First-principles data

[DFT-r2SCAN] YNiAl3 in Pnma, #62: resistivity at 300 K with current parallel to a = 36 micro-ohm cm, resistivity ρ_b at T = 300 K = 12 micro-ohm cm, ρ_c(300 K) = 50 micro-ohm cm
[DFT-r2SCAN] ZrSiSe in P4/nmm: resistivity at 300 K with current parallel to a = 16 micro-ohm cm, ρ_c(300 K) = 60 micro-ohm cm
[PBEsol + spin-orbit coupling] Ni2AuSn4 in R-3m, #166: resistivity at 300 K with current parallel to a = 8.9 micro-ohm cm, ρ_c(300 K) = 20 micro-ohm cm
[DFT-r2SCAN] V2P in Pnma: resistivity at 300 K with current parallel to a = 39 micro-ohm cm, resistivity ρ_b at T = 300 K = 54 micro-ohm cm, ρ_c(300 K) = 52 micro-ohm cm
[DFT-r2SCAN] hcp Al in P63/mmc: resistivity at 300 K with current parallel to a = 2.6 micro-ohm cm, ρ_c(300 K) = 2.2 micro-ohm cm [lab value: Al (Fm-3m): resistivity = 2.65 μΩ cm (bulk metal); Al (fcc, Fm-3m): resistivity = 2.7 μΩ cm (298 K)]
[PBEsol + spin-orbit coupling] BaSn5 in P6/mmm, #191: resistivity at 300 K with current parallel to a = 19 micro-ohm cm, ρ_c(300 K) = 94 micro-ohm cm
[DFT-PBEsol] MnIr5 in Cmmm, #65: resistivity at 300 K with current parallel to a = 10 micro-ohm cm, resistivity ρ_b at T = 300 K = 14 micro-ohm cm, ρ_c(300 K) = 8.8 micro-ohm cm
[DFT-r2SCAN] Mg3PdAg2 in P4/mmm, #123: resistivity at 300 K with current parallel to a = 4.2 micro-ohm cm, ρ_c(300 K) = 5.0 micro-ohm cm
[DFT-r2SCAN] HfTi2N3 in Immm, #71: resistivity at 300 K with current parallel to a = 22 micro-ohm cm, resistivity ρ_b at T = 300 K = 23 micro-ohm cm, ρ_c(300 K) = 25 micro-ohm cm
[DFT-r2SCAN] MgNi3Si6 in R-3m, #166: resistivity at 300 K with current parallel to a = 8.2 micro-ohm cm, ρ_c(300 K) = 13 micro-ohm cm
[DFT-r2SCAN] Ni2ZnAl in P4/mmm: resistivity at 300 K with current parallel to a = 7.7 micro-ohm cm, ρ_c(300 K) = 8.2 micro-ohm cm
[DFT-PBEsol] orthorhombic MnCoSi in Pnma: resistivity at 300 K with current parallel to a = 71 micro-ohm cm, resistivity ρ_b at T = 300 K = 46 micro-ohm cm, ρ_c(300 K) = 55 micro-ohm cm